First-principles data

At the LAK ΔSCF on r2SCAN geometries level, a Ga atom (neighbours O at 1.85, 1.86, 2.02 and 2.09 Å; H at 1.72 Å; nearest metal Zn at 2.91 Å; 1.72 Å from the defect) at interstitial H (charge -1; as H on metal; nearest metals Ga at 1.7 Å, Zn at 1.7 Å, Zn at 3.4 Å, In at 3.6 Å and Zn at 3.6 Å) in low-density amorphous InGaZnO4 (4.75 g/cm³) (remark: not checked against measurements; a learned potential made the glass; usually not the lowest form at this charge; without the cell's charged background, about 0.2 eV higher per unit of positive charge) shows a core-level Ga 2p binding-energy shift (relative to its element's mean in the defect-free film) of -0.47 eV.